Calculated properties

LDA run on bilayer of GaSe-type GaInSe2 (Se-In-Ga-Se from the bottom) on SnSe2 midway between AbC AccA and AbC BaaB stacking, stacking written from the bottom layer up, anion sites capitalized, lattice mismatch fully accommodated by strain (remark: not checked against measurements) finished: energy relative to AbC AccA stacking = 25.22 meV per unit cell, interlayer spacing between the facing atomic planes = 3.046 Å, electrostatic potential step (vacuum above minus below) = 307.5 mV